DFT results

Compound, Case, Theory, Remark, Quadrupole coupling C_Q of ¹⁷O [MHz], Field-gradient asymmetry η
Ga-Zn-O in the amorphous phase (Ga:Zn at. ratio 2:1), "O atom (bonded to 2 Ga and 2 Zn; 3.16 Å from the defect) at an O vacancy holding one H (charge +1; as H on metal; the missing O was bonded to 3 Ga; nearest metals Ga at 1.7 Å, Ga at 2.1 Å, Ga at 3.0 Å, Ga at 3.0 Å and Zn at 3.1 Å)", r²SCAN, such values missed their lab check; a learned potential made the glass, 3.17, 0.06